First-principles data

DFT-r2SCAN run on CaCuIn2 [Cmcm], neutral In vacancy, In-rich finished: formation energy E_f = 1.5 eV